Simulation summary

DFT (PBEsol) gives neutral antisite Pt on the Fe sublattice (14-fold site) in FePtNi in P4mm, #99 (24-atom cell, chemical potentials of the pure elements) a ΔEf of 0.01 eV.